crystal	symmetry	functional	result
Pd₆Si₄Sr	P6̄m2	r2SCAN	Pd 4d electron count per atom (filled states) 9.3; occupied Pd 4d band center relative to the Fermi level -4.02 eV; Si 3p electron count per atom (filled states) 2.9; occupied Si 3p band center relative to the Fermi level -4.21 eV
Hf₃Pd₄Sb₄	I4̄2m	r2SCAN shifted to the HSE06 gap	calculated absorption onset relative to the band gap 0.64 eV; lowest photon energy with direct absorption coefficient α_dir ≥ 10 μm⁻¹ 1.68 eV; linear absorption coefficient (direct transitions, 589 nm) 33 per μm; ideal solar conversion efficiency of a 0.5 micron thick PV cell without phonon-assisted absorption 14.4 %
K5TlCl6	C2/m	r2SCAN+rVV10	cell volume per atom 30.6 A^3/atom
Co₂PdTi₅Zr₂	P4/mbm	r2SCAN	CIELAB lightness L* 79; a* (CIELAB colour) 1; CIE 1976 b* coordinate 2; C* 2